{"compound": "low-density amorphous InGaZnO4 (5.24 g/cm³)", "system": "In atom (bonded to 6 O; 2.71 Å from the defect) at interstitial H (charge +1; as a hydroxyl; nearest metals Zn at 2.4 Å, Zn at 2.4 Å, In at 2.7 Å, In at 2.7 Å and In at 2.7 Å)", "method": "HSE06 on r2SCAN geometries", "remark": "such values missed their lab check, which had only other elements; a learned potential made the glass", "quadrupole coupling C_Q of ¹¹⁵In [MHz]": -116}